Rb2CoI5 (I4mm) by HSE06 hybrid DFT -> calculated VBM–CBM gap 0.1 eV
orthorhombic TiMgCsF6 (Imma, #74) by HSE06 hybrid DFT -> calculated VBM–CBM gap 3.2 eV
orthorhombic RhNiLa2Si4 (Amm2, #38) by r2SCAN meta-GGA -> calculated VBM–CBM gap 0.0 eV
triclinic Bi2RbBr7 (P-1, #2) by HSE06 hybrid DFT -> calculated VBM–CBM gap 3.7 eV
orthorhombic Zn2Pt3Ba3 (Cmcm, #63) by r2SCAN meta-GGA -> calculated VBM–CBM gap 0.0 eV
tetragonal ZnSr2Ba (I4/mmm, #139) by r2SCAN meta-GGA -> calculated VBM–CBM gap 0.0 eV
Na2BaMn(PO4)2 (P-3m1) by HSE06 hybrid DFT -> calculated VBM–CBM gap 5.4 eV
monoclinic Al2ZnAg (C2/m, #12) by r2SCAN meta-GGA -> calculated VBM–CBM gap 0.0 eV
rhombohedral IrCa3NaO6 (R-3c, #167) by HSE06 hybrid DFT -> calculated VBM–CBM gap 1.4 eV
Ca2La2MgTi3O12 (P1) by HSE06 hybrid DFT -> calculated VBM–CBM gap 3.8 eV
monoclinic MnCe2K2Se6 (C2/m, #12) by HSE06 hybrid DFT -> calculated VBM–CBM gap 1.4 eV
rhombohedral SnCo3Mg2 (R-3m, #166) by r2SCAN meta-GGA -> calculated VBM–CBM gap 0.0 eV
monoclinic ScHoO2Se (P21/m, #11) by r2SCAN meta-GGA (remark: 4f levels left out) -> calculated VBM–CBM gap 2.7 eV
orthorhombic AuPt5Mg2 (Pbam, #55) by r2SCAN meta-GGA -> calculated VBM–CBM gap 0.0 eV
CsCrSnF6 (Cm) by HSE06 hybrid DFT -> calculated VBM–CBM gap 5.0 eV
tetragonal Pa4BaO10 (I4/mmm, #139) by HSE06 hybrid DFT -> calculated VBM–CBM gap 0.0 eV
rhombohedral ordered Cs0.5Na0.5AlCl4 (R-3, #148) by HSE06 hybrid DFT -> calculated VBM–CBM gap 7.0 eV
BaV10O15 (Cmce) by HSE06 hybrid DFT -> calculated VBM–CBM gap 1.9 eV
triclinic C7H2BrF4NO (P-1, #2) by HSE06 hybrid DFT -> calculated VBM–CBM gap 3.7 eV
rhombohedral GeSbTe3 (R-3, #148) by GW (G0W0 from r2SCAN) -> calculated VBM–CBM gap 0.6 eV
monoclinic KNdS2O8 (P21/c, #14) by HSE06 hybrid DFT (remark: 4f levels left out) -> calculated VBM–CBM gap 7.5 eV
monoclinic Ca4HoO10B3 (Cm, #8) by HSE06 hybrid DFT (remark: 4f levels left out) -> calculated VBM–CBM gap 6.2 eV
monoclinic C6H8MnO4 (C2/c, #15) by HSE06 hybrid DFT -> calculated VBM–CBM gap 5.1 eV
orthorhombic TlNaSe (Pnma, #62) by HSE06 hybrid DFT -> calculated VBM–CBM gap 1.6 eV